Rb2ZnSiTe4 (I-42m)
functional: HSE06
theoretical band gap: 1.77 eV

Sr2MnCu3As4 (P-4m2)
functional: r²SCAN
mean Bader basin volume (Sr): 18.1 Å³
mean Bader basin volume (Mn): 14.1 Å³
mean Bader basin volume (Cu): 14.7 Å³
mean Bader basin volume (As): 24.3 Å³

CrFe4Pd (F-43m)
functional: r²SCAN
absorption of a small sphere in water (400 to 700 nm): 13 μm²/μm³
absorption of a small sphere in water (700 to 1350 nm): 3.8 μm²/μm³

Sc4CuS2 (Cmcm)
functional: r²SCAN
volume: 19.1 Å³ per atom